Computed values

r2SCAN+U+rVV10 gives tetragonal FeRaCl4 in No. 98 a nearest-neighbour Fe–Cl distance of 2.31 angstrom and a nearest-neighbour Ra–Cl distance of 3.19 angstrom.
DFT-r2SCAN gives Nb6Mo5Rh in Immm a per-atom electron population of the occupied Nb(4d) states of 4.1, a normalized first moment of the occupied Nb 4d projected density of states about EF of -2.36 eV, a per-atom electron population of the occupied Mo(4d) states of 5.3, a normalized first moment of the occupied Mo 4d projected density of states about EF of -2.14 eV, a per-atom electron population of the occupied Rh(4d) states of 8.1 and a normalized first moment of the occupied Rh 4d projected density of states about EF of -3.35 eV.
DFT-r2SCAN predicts that tetragonal Ga3Rh4Fe in No. 123 (remark: metallic, and in good metals electrons carry most of the heat) has a B/G of 2.40, a longitudinal elastic wave velocity (vl) of 5.67 km s⁻¹, a transverse speed of sound of 2.93 km s⁻¹, an average speed of sound of 3.28 km s⁻¹, a Debye temperature of 411 K and a κph,min of 1.1 W/(m K).
DFT-r2SCAN predicts that Ta3AuN in Cmcm has a per-atom electron population of the occupied Ta(5d) states of 3.8, a normalized first moment of the occupied Ta 5d projected density of states about EF of -2.90 eV, a per-atom electron population of the occupied Au(5d) states of 9.4, a normalized first moment of the occupied Au 5d projected density of states about EF of -5.69 eV, a per-atom electron population of the occupied N(2p) states of 4.0 and a normalized first moment of the occupied N 2p projected density of states about EF of -6.87 eV.
r2SCAN+rVV10 shifted to the HSE06 gap gives LiAgCu2Br4 in I-42m a calculated offset of the absorption onset above the band gap of 0.02 eV, a photon energy at which the direct absorption coefficient reaches 10 μm⁻¹ of 4.69 eV, an α_direct at λ = 589 nm of 0.00 per μm and a photovoltaic efficiency limit of a 0.5 μm film from direct optical transitions of 7.6 %.
r2SCAN+rVV10 predicts that monoclinic AuLa6S5 in No. 12 has a per-atom electron population of the occupied La(5d) states of 2.1, a per-atom electron population of the occupied La(4f) states of 0.2, a normalized first moment of the occupied La 4f projected density of states about EF of -2.80 eV, a per-atom electron population of the occupied Au(5d) states of 9.5, a normalized first moment of the occupied Au 5d projected density of states about EF of -5.33 eV and a per-atom electron population of the occupied S(3p) states of 4.5.
DFT-r2SCAN gives monoclinic Bi3O14P3 in No. 5 a spin splitting between the valence band edges of 0.16 eV and a spin splitting between the conduction band edges of 1.79 eV.
DFT-r2SCAN gives tetragonal PtNi4Sc5 in No. 123 an imaginary dielectric function ε2 (interband only) at 3 eV of 10 and an imaginary dielectric function ε2 (interband only) at 5 eV of 12.
DFT-r2SCAN gives ZnGaAl in Amm2 a magnitude of CQ(Ga) of 15.1 MHz, a highest zero-field quadrupole resonance frequency of the Ga nuclei of 7.67 MHz, an electric field gradient (EFG) Vzz at aluminum nuclei of 0.36 ×10²¹ V/m², an EFG asymmetry parameter η at the Al site of 0.63, a magnitude of CQ(Al) of 1.29 MHz and a highest zero-field quadrupole resonance frequency of the Al nuclei of 0.362 MHz.
DFT-r2SCAN predicts that orthorhombic PtWNb14 in No. 65 has a ΔEf of -0.12 eV/atom.
DFT-r2SCAN gives monoclinic Mg2CuO3 in No. 12 a magnetization M of 0.00 μB/atom.
DFT-r2SCAN gives monoclinic Y6C3OS2 in No. 12 a per-atom electron population of the occupied S(3p) states of 4.7 and a normalized first moment of the occupied S 3p projected density of states about EF of -3.98 eV.